Computed values

Pca2_1 Hf0.5Zr0.5O2 (111) slab in vacuum (8 cation layers), polar axis: c, ordering: alternate Hf/Zr planes, surface substitution: O → 2 F, count on each face: 4 per 45 Å² cell | LDA on r2SCAN+rVV10 geometries (remark: not checked against measurements; includes the effect of the field from its faces' net charge) | excess energy normalised to surface area, averaged over both sides, taking the crystal and free HF and H2O at 0 K as zero -0.848 J/m2 | relative energy ΔE with the bulk m-phase (P21/c) and isolated HF and H2O at 0 K as reference states -106.8 meV per cation | substitution energy per O replaced with 2 F, relative to the clean slab, with HF as reactant and H2O as by-product (negative if exothermic) -1.793 eV
a free-standing (011) film of 3 cation layers cut from polar orthorhombic (Pca21) HfO2, polar axis c, bare, faces named by its polarization as cut | r2SCAN+rVV10 (remark: not checked against measurements; the film left that phase as it relaxed, and what it became depends on the search) | slab energy in excess of the bulk crystal divided by the total area of both surfaces 1.831 J/m2 | total energy relative to the bulk m-phase (P21/c) 1459.2 meV per cation | vacuum level offset ΔE_vac (positive polar face minus negative polar face) -1.47 eV
a free-standing (111) film of 5 cation layers cut from polar orthorhombic (Pca21) ZrO2, polar axis c, 1×2 cell, with 1 × (F⁻ added on the positive face and O replaced by F on the negative face) per 92 Å² cell | r2SCAN+rVV10 (remark: not checked against measurements; includes the effect of the field from its faces' net charge) | excess energy normalised to surface area, averaged over both sides, taking the crystal and free HF and H2O at 0 K as zero 1.263 J/m2 | relative energy ΔE with the bulk m-phase (P21/c) and isolated HF and H2O at 0 K as reference states 395.4 meV per cation | ΔE per added surface charge pair vs. the bare slab (HF consumed, H2O released, ΔE < 0 is favorable) -3.727 eV